First-principles data

HSE06 at r2SCAN's lattice predicts that a N–Sr defect pair (N_{O}–Sr_{Zr}) in monoclinic zirconium oxide [P2₁/c, no. 14] (charge -1, at a 3-fold site of O, C1 symmetry) has a d(N–O) at the defect of 1.490 Å.
RPBE at r2SCAN's lattice gives a N–Ti defect pair (N_{O}–Ti_{In}) in bixbyite indium sesquioxide (charge +3, C1 symmetry) a d(N–O) at the defect of 1.365 Å.
PBEsol at r2SCAN's lattice predicts that a Ge–N defect pair (Ge_{Y}–N_{O}) in cubic yttrium(III) oxide (charge +3, C1 symmetry) has a d(N–O) at the defect of 1.356 Å.